Simulation summary

- ZrCl4 (C2/c): PBE+D3(BJ) E_form -1.94 eV per atom; vs measured: ZrCl4 (P2/c): formation enthalpy = -980.52 kJ/mol (polycrystal, 298.15 K, chlorination calorimetry)
- Ru2Co3Zn5 (P-6m2): SevenNet-0 (machine-learned potential) E_form 0.05 eV per atom
- Zn6P3As (R-3m): PET-OMat-S (machine-learned potential) E_form -0.01 eV per atom
- ordered Al0.25In0.75As (Cm): LDA E_form -0.25 eV per atom
- NbVReWS8 (Pmm2): LDA E_form -0.97 eV per atom
- ordered Ta0.5Nb0.5Co2 (F-43m): PBEsol E_form -0.23 eV per atom
- TaMoS3Se (P3m1): PBE+D3(BJ) E_form -0.96 eV per atom
- ordered Hf0.75Ti0.25O2 (I-42m): revPBE E_form -3.34 eV per atom
- ordered Mg0.25Cd0.25Zn0.5O (Pm): PBEsol E_form -1.63 eV per atom
- AuGa (Pnma): PBE (remark: doubtful: it includes the strain energy of another functional's geometry) E_form -0.17 eV per atom
- ordered KTa0.5Nb0.5O3 (Pm): MACE-MPA-0+D3(BJ) (machine-learned potential) E_form -2.77 eV per atom
- ZnGa2S4 (Cccm): PBEsol E_form -0.47 eV per atom